Computed values

formula; case; theory; remark; passivation reaction energy ΔEr (products minus reactants, N₂ molecules as the atom reservoir, EF at mid-gap of Si) [eV]; ΔE_pass (from NH₃, 3/2 H₂ released, EF at Si midgap, negative if exothermic) [eV]
regular Si-Si bond with an added N atom near the Si₄O₅N₂/Si(001) interface; 1.0 Å from interface 1 on the Si side; r2SCAN meta-GGA; "one site in one model; not checked against measurements"; -0.68; 0.31